First-principles data

Calculations on substitutional oxygen on the fluorine site in tetragonal LiF (lithium fluoride) (I4/mmm) (25% O doping, -1.6% biaxial strain in the (001) plane) with GGA-PBEsol yield a lattice parameter along the a axis of 2.785 Å, a lattice parameter c of 4.136 Å, an average distance from the dopant site to its 6 nearest neighbors of 2.020 Å and a volume change per atom of 2.143 %.
Calculations on the (100) surface of MoAl4 (I4/m) (6.5 Å film) with HSE (remark: doubtful: it includes the strain energy of another functional's geometry) yield a surface energy of 2.0 J/m^2.
Calculations on monoclinic Ga4AlBAs4Sb2 (Cm) with optB88-vdW (remark: doubtful: the gap is so narrow that the bands may be inverted) yield a hole effective mass (harmonic mean over directions) of 0.071 m0.
With HISS+SOC, we obtain for monoclinic IrRuPt8Ni2Si8 (Pm) (remark: doubtful: it includes the strain energy of another functional's geometry) an E_mix (ref. RuPt4NiSi4 and IrPt4NiSi4, both Amm2) of -0.611 meV/atom.
Calculations on substitutional carbon on the oxygen site (4-fold site) in high-pressure clinoenstatite (magnesium metasilicate) (C2/c) (dopant: C, 8.33%) with PBEsol+SOC yield a net μ_spin per cell of 2 μ_B, a maximum site-projected spin moment of 0.778 μ_B and a largest single-atom μ_orb (magnitude) of 0.000 μ_B.
With GGA-PBEsol, we obtain for a (001)-oriented surface of monoclinic RuBiO4 (P2_1/c) (11.0 Å slab) a mean nearest-neighbour distance of 1.956 Å, a distance between the top and bottom atomic planes of the slab of 10.09 Å and a shortest nearest-neighbor distance of 1.798 Å.
Calculations on a (100)-oriented surface of tetragonal AgCuAl2S4 (I-42m) (5.3 Å slab) with r²SCAN yield a valence band maximum below the vacuum level of 6.0 eV.
With optPBE-vdW, we obtain for 4H-niobium(IV) selenide (P-6m2) a density of states within about 0.4 eV of the Fermi energy of 0.762 states/eV per atom.
With rev-vdW-DF2, we obtain for a (110) slab of Hf3RhCu2 (slab thickness ca. 9 Å, Miller indices {110} referred to the underlying cubic lattice) a density of states within about 0.2 eV of the Fermi energy of 0.899 states/eV per atom.
Calculations on monoclinic AgGaP2Se4S2 (C2) with HSE06+D3 yield a 50th-percentile optical transition energy of 6.152 eV and an E_mix (ref. AgGaP2S6 and AgGaP2Se6, both C2) of 3.081 meV/atom.
Calculations on a (010)-oriented surface of double perovskite Ca2FeReO6 (5.5 Å slab) with PET-OMat-S (machine-learned potential) yield a surface energy of 0.8 J/m^2.
Calculations on substitutional cadmium on the indium site (site 1 of 3) in monoclinic In3Ga5As8 (Pm) (1 in every 6 substituted) with r²SCAN yield a substitutional energy of 0.9 eV.